bare InAs(111)B surface in its (2×2) phase, reaction Zn(C2H5)2(g) → ZnC2H5* + C2H5* (dissociative adsorption) at two atoms of one trimer (bare As and bare As), 1.92 nm² surface cell by r²SCAN+rVV10 → difference in zero-point energy between the transition state and the adsorbed state -0.02 eV, zero-point energy correction to the transition-state energy relative to the separated reactants -0.01 eV, zero-point vibrational contribution to ΔE_ads in the pre-reaction state 0.02 eV, zero-point vibrational energy (ZPVE) correction to the reaction energy of the product relative to the separated reactants 0.06 eV
interstitial H near the interface of amorphous Al2O3 on SnO(001), 5.3 Å deep on the SnO side of interface 2, q = +1 bonds to 1 O, q = -1 bonds to 2 Sn by HSE06+D3(BJ) (remark: one site in one model; one charge is only metastable; this method missed its lab check; includes rebonding) → E_T,vert(0→+1) − E_V(SnO) -0.38 eV, E_rel (q: 0 → +1, after the vertical transition) 1.21 eV, mass-weighted atomic displacement on charge capture or emission, ΔQ (+1/0) 9.8 amu^½ Å
gas-phase DEA channel SeCl(NiPr2) + e⁻ → SeCl + NiPr2⁻ by PBE0-D3(BJ)//ωB97X-D3(BJ) (remark: not checked against measurements) → thermochemical onset at 0 K 1.65 eV
single Pt adatom on β-Si3N4(10-10) with 4.5 NH2 and 4.5 NH per nm², no chemical reaction with the support by rev-vdW-DF2 (remark: the same calculation in r2SCAN+rVV10 missed its lab check; an atom lies within the surface; the program warned about an electronic state) → atomic binding energy to the surface, referenced to the atom in vacuum (positive if bound) 2.79 eV
the aqueous cleavage of the Si-Ge bond of Si(GeH3)2(OH)-GeH3 (a cluster model of SiGe) by OH⁻ with N(CH3)4⁺, 3 further explicit waters, etchant at 1 mol/L, its parts already together, associative path by PBE0-D3(BJ)/SMD//B3LYP-D4 (remark: this method missed its lab check) → Gibbs free energy of the reactant complex relative to the separated reactants at 25 °C -23.2 kJ mol⁻¹, ΔG of TS1 for Si-O bond formation at 25 °C with respect to the separate reactants 38.7 kJ mol⁻¹, ΔG for forming the first intermediate, an adduct, from the separate reactants at 25 °C 7.4 kJ mol⁻¹, G(INT2) − G(separated reactants) at 25 °C (bond broken, new group on the center) -22.2 kJ mol⁻¹, ΔG(TS3, H transfer) vs. separated reactants at 25 °C -11.4 kJ mol⁻¹, relative free energy of the product complex (PC) at 25 °C, with the sum of the isolated reactants set to zero -72.2 kJ mol⁻¹
monoclinic HfO2 (P21/c), Ca on Hf's site next to interstitial Li, charge 0, spin 1/2, about C1 symmetry, nucleus: O with 3 Hf at 2.11 to 2.15 Å and 1 O at 2.29 Å, 2.29 Å from the atom with the most spin by HSE06 (remark: this charge is never the stable one) → Fermi contact hyperfine coupling a_iso of ¹⁷O -57.3 MHz, ¹⁷O dipolar hyperfine coupling T (A∥ = a_iso + 2T) -62.5 MHz, ¹⁷O C_Q -6.11 MHz, EFG asymmetry (V_xx − V_yy)/V_zz 0.25, spin density integrated over the atom's Voronoi cell 0.383 electrons, integrated s spin density inside the atomic PAW sphere 0.010 electrons
amorphous In-Ga-Zn oxide (In:Ga:Zn = 1:3:6), O atom (bonded to 1 Ga and 2 Zn; 3.13 Å from the defect) at an O vacancy (charge +2; the missing O was bonded to 1 Ga and 3 Zn; nearest metals Zn at 2.0 Å, Zn at 2.0 Å, Ga at 2.2 Å, Zn at 2.8 Å and Ga at 3.0 Å) by LAK on r²SCAN geometries (remark: such values missed their lab check; a learned potential made the glass; includes a lasting rearrangement of the glass; the sign means little, as η is near 1) → electric quadrupole coupling constant C_Q of the O-17 nucleus -5.25 MHz
OH-terminated amorphous InGaZnO4 (6.9 OH nm⁻²), band of the bend of OH bonded to two Zn (one mode per cell) at the reacting site before the step O-H* + AlMe3 → O-AlMe2* + CH4, cell area 1.2 nm² by PBEsol (remark: such values missed their lab check in r2SCAN+rVV10; one small patch, and a learned potential made the glass) → vibrational frequency in the harmonic approximation 762 1/cm
bare C54-TiSi2(001), C atom (bonded to N and 3 C) of intact adsorbed Ta(NtBu)(NEt2)3, coverage 0.64 per nm² by PBEsol ΔSCF on r²SCAN+rVV10 geometries (remark: not checked against measurements; the thin slab distorts; the surface is metastable, as it has a lower form; partly dissociated, with a bond stretched by over 18%; at best metastable, as a reacted form is lower; a bond of the surface opens) → core-level C 1s binding-energy shift (relative to C bonded to N and 3 C in gaseous Ta(NtBu)(NEt2)3, after adding the adsorbate-free surface's work function) -0.47 eV
amorphous In-Ga-Zn-O (In:Ga:Zn = 1:1:2), O atom (bonded to 3 In and 1 Zn; 3.76 Å from the defect) at an O vacancy (charge +2; the missing O was bonded to 1 In, 1 Ga and 1 Zn; nearest metals In at 2.2 Å, Ga at 2.3 Å, Zn at 2.4 Å, Zn at 3.2 Å and Zn at 3.3 Å) by LAK on r²SCAN geometries (remark: such values missed their lab check; a learned potential made the glass) → electric quadrupole coupling constant C_Q of the O-17 nucleus 3.24 MHz
Y/Mo co-substituted anatase TiO2 with 2 Y and 1 Mo on the Ti sublattice per 16 f.u., lowest-energy config. found, stress σ = 0, s.g. P1, ideal anatase axes a ≤ b by LDA (remark: not checked against measurements) → cell length a 3.771 Å, b-axis lattice constant 3.794 Å, c lattice parameter 9.853 Å, V_f.u. 35.24 Å^3, largest departure of a unit-cell angle from 90° 0.3 deg
cleavage of the Si-H bond of SiH(CH3)2-H (a cluster model of hydrogen-rich SiC or SiCO) by HF2⁻ in aqueous solution, explicit solvation by 3 extra waters, 1 molar etchant, direct channel, not via an adduct by PBE0-D3(BJ)/SMD//B3LYP-D4 (remark: this method missed its lab check) → Δ‡G at 25 °C (greatest increase from the reactants or any preceding local minimum) 89.1 kJ mol⁻¹, base-10 logarithm of the per-bond Eyring rate in s⁻¹ at 25 °C and an etchant concentration of 1 mol L⁻¹ -2.8